Simulation summary

formula	space group	case	theory	remark	result
CoLu$_2$MgO$_6$	R$\bar{3}$, #148	-	MS-B86bl	-	net magnetic moment 0.10 μB/atom
Cr$_4$N	Cmmm, #65	at 2.5 GPa	r²SCAN	without LO-TO splitting	highest zone-center phonon frequency 632 cm-1